DFT results

Compound  Space group  Method  Plasma energy in r2SCAN, with any correction for spin-orbit coupling [eV]
TaMo2Be2  P4/mbm  the bands' velocities (r2SCAN, with PBEsol's spin-orbit correction)  4.05